DFT results

1. diamond (C), (Si_C + N_C) complex, charge 0, spin 1/2, about Cs symmetry, nucleus: C with 4 C at 1.48 to 1.55 Å, 1.48 Å from the atom with the most spin, mean of 2 alike: DD-PBE0 on HSE06 geometries carbon-13 contact hyperfine coupling -24.2 MHz, anisotropic ¹³C HFC A_aniso (A∥ = A_iso + 2A_aniso) 1.06 MHz, net unpaired spin inside the atomic Voronoi polyhedron -0.001 electrons